We ran RPBE harmonic vibrations on Ir3Sn-coated iridium (111) at 150 °C under a strain of +1% and found that its C-O stretch of atop CO is 2025 cm⁻¹.